Computed values

delafossite CrO₂Pd | r²SCANh | bulk modulus 196 GPa